Simulation summary

monoclinic HfO$_{2}$, titanium interstitial, defect charge of +2 / DFT-r2SCAN (remark: such values missed their lab check; the ground state's spin is unsure) / initial-state contribution to the O 1s XPS binding-energy shift from the pristine crystal, averaged over 2 atoms 1.9 Å from the defect centre 1.18 eV / initial-state contribution to the O 1s XPS binding-energy shift from the pristine crystal, averaged over 2 atoms 2.0 Å from the defect centre 0.94 eV / initial-state contribution to the O 1s XPS binding-energy shift from the pristine crystal, averaged over 2 atoms 2.5 Å from the defect centre 0.69 eV / initial-state contribution to the O 1s XPS binding-energy shift from the pristine crystal, averaged over 2 atoms 3.1 Å from the defect centre 0.43 eV / O 1s E$_{B}$(defective) − E$_{B}$(pristine) in the initial-state picture for an atom 3.4 Å from the defect centre 0.36 eV
As_2O≡Ga• centre near the interface of Al$_{2}$O$_{3}$ on Ga-terminated GaAs(001), 0.8 Å into the GaAs from interface 1, the upper cation-terminated (001) face of GaAs against Al2O3, total charge 0, reaction: Ga• + H2O → Ga-OH + H / LC-ωPBE (remark: one path at one site in one model; the released atom ends up bonded, not free; an end point may not be fully relaxed; the products have a lower arrangement; not checked against measurements) / energy of the reaction-path end point relative to the neutral dangling bond and H$_{2}$O at infinite separation 0.07 eV
tetragonal PbTiO$_{3}$, lead-site nickel / DD-RSH-CAM (remark: this charge state isn't settled) / nearest-neighbour Ni–O distance, charge state 0 1.95 Å / Ni displacement from the ideal lattice site, charge state 0 1.02 Å / nearest-neighbour Ni–O distance, charge state -2 1.94 Å / Ni displacement from the ideal lattice site, charge state -2 1.07 Å
hexagonal BaCdGe (space group No. 194), structure optimized with r2SCAN / DFT-r2SCAN (remark: its Fermi surface is small, so slight doping could change this greatly) / v$_{F}$ (Fermi-surface average) 4.13 ×10⁵ m/s
O vacancy in the vicinity of the a-InGa$_{3}$Zn$_{2}$O$_{8}$/a-HfO$_{2}$ interface, 4.2 Å from interface 2 in a-HfO$_{2}$, coordinated by 3 Hf / HISS (remark: one site in one model; shallow levels aren't counted; a lower structure may be missing) / most stable charge state over the full E$_{F}$ range of the a-InGa$_{3}$Zn$_{2}$O$_{8}$ bandgap 2 e
the gas-phase dissociative ionization e⁻ + BCl2(NMe3) → BCl2⁺ + NMe3 + 2 e⁻ / B2GP-PLYP-D3(BJ)//ωB97X-D3(BJ) (remark: not checked against measurements) / thermodynamic energy threshold E$_{thr}$ at 0 K 8.75 eV
gas-phase reaction Ta(NEt2)5 + H2S → Ta(NEt2)4(SH) + HNEt2 / ωB97M(2)//PBE0-D3(BJ) (remark: not checked against measurements; the barrier from the reactants' complex may be much higher) / single-step enthalpy barrier at 298 K from separated reactants 30.9 kJ mol⁻¹
aqueous deprotonation step [VO(O$_{2}$)$_{2}$(H$_{2}$O)]⁻ → [VO(O$_{2}$)$_{2}$(OH)]²⁻ + H⁺, ligand, in any protonation state: peroxide / ωB97M-V/C-PCM//B3LYP-D4 with no outer waters and a literature proton hydration energy (remark: the same calculation in ωB97M-V/SMD missed its lab check) / ionisation constant pKa at 25 °C 10.9
p(2×2)-O/Ir(111) (0.25 ML, fcc hollow), Cl atom (bonded to Ir of the surface) of reacted Cl2 (split into 2 × Cl (on Ir)), coverage = 0.98/nm2 / PBEsol ΔSCF on r2SCAN+rVV10 geometries (remark: not checked against measurements; other products may be lower) / Cl 2p3/2 core-electron binding energy shift (ΔCEBE) from Cl-bound Cl in Cl$_{2}$ vapor, vacuum-referenced by adding the adsorbate-free surface's work function -5.16 eV
gas-phase reaction AlHCl2 → AlCl2 + H / r2SCAN-D4//PBE0-D3(BJ) (remark: not checked against measurements) / reaction enthalpy at 298 K 334.4 kJ mol⁻¹
the aqueous cleavage of the Si-F bond of Si(OSiH3)3-F (a cluster model of fluorinated SiO2) by H3PO4, 3 further explicit waters, etchant at 1 mol/L, associative path / PBE0-D3(BJ)/SMD//B3LYP-D4 (remark: this method missed its lab check; the change with temperature is unreliable) / log₁₀(k$_{TST}$/s⁻¹) per bond (80 °C, [etchant] = 1 M) 0.3 / log₁₀(k$_{TST}$/s⁻¹) per bond (160 °C, [etchant] = 1 M) 0.4
reaction Mo(CH2CHCH2)Cp(CO)2* → Mo(CH2CHCH2)Cp(CO)* + CO* on Mo(110) precovered with 11.4 H per nm², cell cross-section 1.75 nm^2 / harmonic transition-state theory on optB88-vdW//rev-vdW-DF2 (remark: the same calculation in rev-vdW-DF2 missed its lab check on clean surfaces' barriers; an adsorbed state may be short-lived; no saddle, as the path falls straight to the products; may be too fast, as any rise to the separated fragments isn't counted) / lg(k$_{fwd}$/s⁻¹) at 200 °C 11.8 / lg(k$_{fwd}$/s⁻¹) at 300 °C 12.1 / lg(k$_{fwd}$/s⁻¹) at 400 °C 12.4
gas-phase dissociative ionization e⁻ + Sn(OEt) → Sn⁺ + OEt + 2 e⁻ / B2GP-PLYP-D3(BJ)//ωB97X-D3(BJ) (remark: not checked against measurements; a structure keeps a stray imaginary mode) / thermodynamic energy threshold E$_{thr}$ at 0 K 10.27 eV
a-HfO$_{2}$/a-Al$_{2}$O$_{3}$ stack, Al atom (bonded to 4 O at 1.82 to 2.01 Å; 1.6 Å from the defect's centre; 1.9 Å into the amorphous Al2O3 from the interface) at an O vacancy (charge 0; 0.3 Å into the amorphous Al2O3 from the interface) in a stack / PBEsol ΔSCF on HSE06 geometries (remark: atoms' shifts narrowly missed their lab check; one small model of the interface; the frozen core made Al's shifts 12% off in test molecules) / Al 2p binding energy shift relative to the average inside the defect-free amorphous Al$_{2}$O$_{3}$ -0.55 eV / initial-state component of the Al 2p binding-energy shift, referenced to the average peak position inside the pristine a-Al$_{2}$O$_{3}$ 0.22 eV / final-state relaxation component of the aluminum 2p photoemission shift from the average line inside the amorphous Al$_{2}$O$_{3}$ before the defect is introduced -0.77 eV
the reaction CH3C(CH2)(O)C(CH2)CH2* + O* → CH3C(CH2)(O)C(CH)CH2* + OH* on Ru(10-11) / rev-vdW-DF2 (remark: not checked against measurements) / reaction energy with each species adsorbed separately 0.31 eV
H_i in a-In-Ga-Zn-O (In:Ga:Zn = 2:1:3), 162-atom cell, configuration 6, Fermi energy at the conduction band edge, ½H$_{2}$ reference / DD-PBE0 (remark: a learned potential made the glass; not checked against measurements; includes a lasting rearrangement of the glass) / defect formation energy at the lowest-energy site (q = -1, OH beside two trapped electrons) 0.25 eV